{"compound": "Hg3O2Cl2", "space_group": "P21/c, #14", "method": "DFT-HSE06", "ion-clamped dielectric constant": 4.88, "refractive index": 2.21, "birefringence magnitude": 0.080, "optical reflectivity at photon energies below E_g": 0.142, "electronic part of the polarisability (α_el) [Å³ per formula unit]": 18.7}
{"compound": "InGaSe3", "space_group": "Cmc21, #36", "method": "r2SCAN and r2SCAN+rVV10", "ion-clamped dielectric constant": 7.45, "lattice contribution to the static dielectric constant": 4.78, "refractive index": 2.73, "birefringence magnitude": 0.331, "optical reflectivity at photon energies below E_g": 0.215, "electronic part of the polarisability (α_el) [Å³ per formula unit]": 20.9}
{"compound": "Mg6NiFeO8", "space_group": "Pmmm, #47", "method": "DFT-HSE06", "ion-clamped dielectric constant": 3.51, "refractive index": 1.87, "birefringence magnitude": 0.008, "optical reflectivity at photon energies below E_g": 0.092, "electronic part of the polarisability (α_el) [Å³ per formula unit]": 16.3}
{"compound": "Tl2WO4", "space_group": "P-3m1, #164", "method": "DFT-HSE06", "ion-clamped dielectric constant": 3.83, "refractive index": 1.96, "birefringence magnitude": 0.011, "optical reflectivity at photon energies below E_g": 0.105, "electronic part of the polarisability (α_el) [Å³ per formula unit]": 16.2, "observed": "Tl2WO4 (phase not stated): refractive index 2.08 (at 589 nm)"}